DFT results

Formula, Space group, System, Functional, Remark, ⁹¹Zr dipolar hyperfine term T (A∥ = a_iso + 2T) [MHz]
monoclinic ZrO2, P21/c, "F on O's site next to interstitial F, charge -1, spin 1/2, on the O site with 3 Zr at a mean 2.09 Å, about C1 symmetry, nucleus: Zr with 6 O at 2.03 to 2.30 Å and 1 F at 2.34 Å, 3.42 Å from the atom with the most spin", r2SCAN on HSE06 geometries, "hardly checked against measurements for such a metal; the orbital term is left out, and may be large; the isotropic part lacks core polarization; in a test radical the isotropic part was over 25% off the all-electron value", -1.09